Q: What does ωB97X-D3(BJ) give for the reactant complex of the gas-phase protolysis Co(tmeda)Cl2 + (CH3)3CNH2 → Co((CH3)3CNH)(tmeda)Cl + HCl (quartet; tmeda: tetramethylethylenediamine)?
A: The ΔS(298 K, 1 bar) relative to separated reactants is -188.0 J/(mol K), the net Hirshfeld charge on the first reactant moiety is -0.15 e and the summed atomic spin populations Σρ_spin of the reactant 1 fragment is 2.94.

Q: What does ωB97X-D3(BJ) give for the reactant complex of the gas-phase abstraction Rh(EtCp)(cod) + OH → Rh(cyclo[CH2CH2CHCHCH2CHCHCH])(EtCp) + H2O (doublet; cod: 1,5-cyclooctadiene)?
A: The ΔS(298 K, 1 bar) relative to separated reactants is -139.1 J/(mol K), the length of the additional Rh-O bond between the two reactants is 2.26 Å, the Rh-O MBO (additional reactant–reactant bond) is 0.64, the net Hirshfeld charge on the first reactant moiety is 0.35 e and the summed atomic spin populations Σρ_spin of the reactant 1 fragment is 0.74.

Task: estimate the ωB97X-D3(BJ) result for the pre-reaction complex for the gas-phase abstraction reaction Al(CH3)2Cl + CF3 → Al(CH2)(CH3)Cl + CHF3 (doublet state).
Answer: ΔS(298 K, 1 bar) relative to separated reactants -146.6 J/(mol K), length of the additional Al-C bond between the two reactants 2.62 Å, Al-C MBO (additional reactant–reactant bond) 0.18, net Hirshfeld charge on the first reactant moiety -0.15 e and summed atomic spin populations Σρ_spin of the reactant 1 fragment 0.15

Task: estimate the ωB97X-D3(BJ) result for the product complex of the gas-phase protolysis Hf(N(CH3)2)3Cp + N2H4 → Hf(N(CH3)2)2(NH2NH)Cp + HN(CH3)2 (multiplicity = 1).
Answer: ΔS(298 K, 1 bar) relative to separated reactants -199.9 J/(mol K) and net Hirshfeld charge on the first reactant moiety -0.02 e

Task: estimate the ωB97X-D3(BJ) result for an intermediate of the gas-phase ligand exchange Ir(EtCp)(cod) + AlH3 → IrH(cod) + AlH2(EtCp) (singlet, with both the old and the new bonds; cod: 1,5-cyclooctadiene).
Answer: ΔS(298 K, 1 bar) relative to separated reactants -167.5 J/(mol K), length of the additional Ir-Al bond between the two reactants 2.43 Å, Ir-Al MBO (additional reactant–reactant bond) 0.58, length of the additional Ir-H bond between the two reactants 1.74 Å, Ir-H MBO (additional reactant–reactant bond) 0.45 and net Hirshfeld charge on the first reactant moiety -0.14 e

Task: estimate the ωB97X-D3(BJ) result for the reactant complex of the gas-phase protolysis ScCl3 + CH3C(O)OH → Sc(CH3C(O)O)Cl2 + HCl (singlet).
Answer: ΔS(298 K, 1 bar) relative to separated reactants -161.0 J/(mol K) and net Hirshfeld charge on the first reactant moiety -0.25 e

Q: What does ωB97X-D3(BJ) give for the product adduct in the gas-phase ligand-exchange reaction of TaF5 with In(CH3)3 to give Ta(CH3)F4 and In(CH3)2F (multiplicity = 1)?
A: The ΔS(298 K, 1 bar) relative to separated reactants is -173.1 J/(mol K), the length of the additional F-In bond between the two reactants is 2.23 Å, the F-In MBO (additional reactant–reactant bond) is 0.25 and the net Hirshfeld charge on the first reactant moiety is -0.30 e.

Q: What does ωB97X-D3(BJ) give for the reactant complex (RC) for the ligand-exchange reaction WH2Br3 + BH3 → WH3Br2 + BH2Br in the gas phase (doublet state)?
A: The ΔS(298 K, 1 bar) relative to separated reactants is -167.4 J/(mol K), the length of the additional W-B bond between the two reactants is 2.11 Å, the W-B MBO (additional reactant–reactant bond) is 0.61, the length of the additional W-H bond between the two reactants is 1.92 Å, the W-H MBO (additional reactant–reactant bond) is 0.32 and the length of the additional H-B bond between the two reactants is 1.29 Å.

Task: estimate the ωB97X-D3(BJ) result for the entrance-channel complex of the gas-phase abstraction reaction Sc(N(CH3)2)3 + O -> Sc(CH3NCH2)(N(CH3)2)2 + OH (triplet state).
Answer: ΔS(298 K, 1 bar) relative to separated reactants -108.2 J/(mol K), length of the additional Sc-O bond between the two reactants 1.99 Å, Sc-O MBO (additional reactant–reactant bond) 0.90, net Hirshfeld charge on the first reactant moiety 0.35 e and summed atomic spin populations Σρ_spin of the reactant 1 fragment 1.07

Q: What does ωB97X-D3(BJ) give for the product-complex minimum on the gas-phase potential energy surface for the protolysis WH3(O)F + H2 → WH4(O) + HF (multiplicity = 1)?
A: The ΔS(298 K, 1 bar) relative to separated reactants is -98.5 J/(mol K) and the net Hirshfeld charge on the first reactant moiety is -0.12 e.

Task: estimate the ωB97X-D3(BJ) (ωB97X-V for some structures) result for the reactant complex of the gas-phase oxygen transfer Ru(cymene) + N2O → RuO(cymene) + N2 (triplet; cymene: p-cymene).
Answer: ΔS(298 K, 1 bar) relative to separated reactants -157.3 J/(mol K)

Q: What does ωB97X-D3(BJ) give for the reactant-side complex (gas-phase protolysis, Ta(OH)2I3 + H2O → Ta(OH)3I2 + HI) (multiplicity = 1)?
A: The ΔS(298 K, 1 bar) relative to separated reactants is -133.3 J/(mol K) and the net Hirshfeld charge on the first reactant moiety is -0.18 e.

Task: estimate the ωB97X-D3(BJ) result for the pre-reaction complex for the gas-phase abstraction reaction MoCl4 + SiCl3 → MoCl3 + SiCl4 (S = 3/2).
Answer: ΔS(298 K, 1 bar) relative to separated reactants -174.0 J/(mol K), length of the additional Mo-Si bond between the two reactants 2.76 Å, Mo-Si MBO (additional reactant–reactant bond) 0.42, net Hirshfeld charge on the first reactant moiety -0.07 e and summed atomic spin populations Σρ_spin of the reactant 1 fragment 2.43

Q: What does ωB97X-D3(BJ) give for a silylation intermediate (PtCl2(CO)2 + SiHCl3 → Pt(SiCl3)Cl(CO)2 + HCl, gas phase) (singlet state, reacting bonds present: old Pt–Cl and new Pt–Si only)?
A: The ΔS(298 K, 1 bar) relative to separated reactants is -164.3 J/(mol K), the length of the additional Pt-H bond between the two reactants is 1.55 Å, the Pt-H MBO (additional reactant–reactant bond) is 0.80, the length of the additional Cl-Si bond between the two reactants is 4.76 Å, the Cl-Si MBO (additional reactant–reactant bond) is 0.17 and the net Hirshfeld charge on the first reactant moiety is 0.09 e.

Q: What does ωB97X-D3(BJ) give for an intermediate in the gas-phase ligand-exchange reaction HfI4 + Al(C2H5)3 → Hf(C2H5)I3 + Al(C2H5)2I (total spin 0, having both the existing and the new bonds)?
A: The ΔS(298 K, 1 bar) relative to separated reactants is -207.9 J/(mol K), the length of the additional Hf-Al bond between the two reactants is 2.76 Å, the Hf-Al MBO (additional reactant–reactant bond) is 0.14, the length of the additional Hf-C bond between the two reactants is 2.57 Å, the Hf-C MBO (additional reactant–reactant bond) is 0.43 and the net Hirshfeld charge on the first reactant moiety is -0.08 e.

Q: What does ωB97X-D3(BJ) give for the reactant complex of the gas-phase ligand exchange Rh(EtCp)(chd) + AlH3 → RhH(chd) + AlH2(EtCp) (singlet; chd: 1,3-cyclohexadiene)?
A: The ΔS(298 K, 1 bar) relative to separated reactants is -156.5 J/(mol K), the length of the additional Rh-Al bond between the two reactants is 2.82 Å, the Rh-Al MBO (additional reactant–reactant bond) is 0.26 and the net Hirshfeld charge on the first reactant moiety is 0.34 e.

Task: estimate the ωB97X-D3(BJ) result for the reactant complex of the gas-phase addition WOCl4 + HCOOH → W(HCOO)(OH)Cl4 (singlet).
Answer: ΔS(298 K, 1 bar) relative to separated reactants -155.7 J/(mol K) and net Hirshfeld charge on the first reactant moiety -0.14 e

Task: estimate the ωB97X-D3(BJ) result for the reactant complex of the gas-phase oxidative addition Ru(chd)(CO)2 + H2S → RuH(chd)(SH)(CO)2 (singlet; chd: 1,3-cyclohexadiene).
Answer: ΔS(298 K, 1 bar) relative to separated reactants -152.1 J/(mol K) and net Hirshfeld charge on the first reactant moiety -0.17 e

Task: estimate the ωB97X-D3(BJ) (ωB97X-V for some structures) result for an intermediate in the gas-phase ligand-exchange reaction WO(CH3)3F + Al(CH3)3 → WO(CH3)4 + Al(CH3)2F (total spin 0, having both the existing and the new bonds).
Answer: ΔS(298 K, 1 bar) relative to separated reactants -214.9 J/(mol K)

Task: estimate the ωB97X-D3(BJ) result for the reactant complex of the gas-phase protolysis NiCl2 + CH3CH(CH3)OH → Ni(CH3CH(CH3)O)Cl + HCl (triplet).
Answer: ΔS(298 K, 1 bar) relative to separated reactants -144.0 J/(mol K), net Hirshfeld charge on the first reactant moiety -0.24 e and summed atomic spin populations Σρ_spin of the reactant 1 fragment 1.94

Task: estimate the ωB97X-D3(BJ) result for the reactant complex of the gas-phase ligand exchange RhHCl2 + SiH4 → RhH2Cl + SiH3Cl (triplet).
Answer: ΔS(298 K, 1 bar) relative to separated reactants -137.5 J/(mol K), length of the additional Rh-Si bond between the two reactants 2.60 Å, Rh-Si MBO (additional reactant–reactant bond) 0.36, length of the additional Rh-H bond between the two reactants 2.19 Å, Rh-H MBO (additional reactant–reactant bond) 0.13 and net Hirshfeld charge on the first reactant moiety -0.13 e